Task: estimate the DFT-HSE06 result for LaCu₃O₄ (Pm3̄n) (at p = 8 GPa).
Answer: calculated band gap 0.0 eV

Q: What does DFT-r2SCAN give for Rh₃Zn₂Sb (P3̄m1) (-2.4% axial strain in the [112̄0] direction)?
A: The atomic volume is 15 Å³ per atom.